With r2SCAN meta-GGA, we obtain for TiBe (Pm-3m) a crystal density of 3.76 g/cm^3, a cohesive energy per atom of 4.40 eV atom⁻¹ and a total density of states (TDOS) at EF of 0.239 per eV per atom.
Calculations on Nb3MnLi3O7 (No. 156) with r2SCAN+U yield a heat of formation of -2.54 eV atom⁻¹.
With HSE06 hybrid DFT, we obtain for W2AlCuN4 (No. 58) a calculated VBM–CBM gap of 1.58 eV.
Calculations on Mn8Ti3Zr (No. 156) with r2SCAN meta-GGA yield a mean atomic volume of 14.8 Å³/atom.
Calculations on PdScTe3 (R-3) with r2SCAN+rVV10 yield a heat of formation of -0.74 eV atom⁻¹.
Calculations on CaIr2O5 (P4/mmm) with r2SCAN meta-GGA yield a net spin moment of 0.00 Bohr magnetons per atom.
Calculations on RuTlO4 (No. 74) with r2SCAN meta-GGA yield a largest site-resolved magnetic moment of 1.41 μ_B, a magnetic polarization J of 0.00 T and an energy of the lowest non-ferromagnetic order relative to the ferromagnetic state of -56 meV per magnetic atom.
Calculations on Zr2N (No. 2) (NM calculation) with r2SCAN meta-GGA yield a heat of formation of -1.33 eV atom⁻¹.
Calculations on CeVF6 (C2/m) with r2SCAN+U (remark: the magnetic order is undecided) yield a largest site-resolved magnetic moment of 1.54 μ_B and a magnetic polarization J of 0.24 T.
With r2SCAN+U, we obtain for AlInNi2O5 (No. 2) a net spin moment of 0.00 Bohr magnetons per atom.
Calculations on MnBa2F7 (No. 15) with PET-OMat, harmonic, on a structure that the potential relaxed and DFT didn't yield a lowest zone-center optical phonon frequency (MLIP, imaginary shown as negative) of 50 cm^-1, a highest Γ-point phonon frequency without LO-TO splitting (machine-learning potential) of 601 cm^-1, a minimum phonon frequency over cell-doubling q-points with a machine-learned interatomic potential (negative values denote imaginary frequencies) of 14 cm^-1, a wavenumber of the largest imaginary mode from a machine-learned force field (written as negative, 0 if absent) of 0 cm^-1, a MLIP maximum phonon frequency of 651 cm^-1 and a first moment of the normalised phonon DOS from a machine-learned potential of 216 cm^-1.
Calculations on VBiO4 (No. 40) with r2SCAN meta-GGA yield a crystal density of 5.02 g/cm^3, an energy above the lowest-energy combination of other phases of 152 meV per atom and a cohesive energy per atom of 5.02 eV atom⁻¹. In experiments on VBiO4 (pucherite, Pbcn), the density is 6.69 g/cm³.
With r2SCAN+rVV10, we obtain for Ti3Cu3Sb4 (P-3m1) a crystal density of 7.21 g/cm^3, an energy above the lowest-energy combination of other phases of 133 meV per atom, a cohesive energy per atom of 4.07 eV atom⁻¹ and a total density of states (TDOS) at EF of 0.32 per eV per atom.
Calculations on Ba2K2SCl4 (No. 12) with r2SCAN meta-GGA yield a mean atomic volume of 36.8 Å³/atom.
With r2SCAN+rVV10, we obtain for Al2ZnGeSe6 (No. 162) a calculated VBM–CBM gap of 0.00 eV.
Calculations on Ru2TiO6 (No. 136) with r2SCAN meta-GGA yield a calculated direct band gap of 0.24 eV.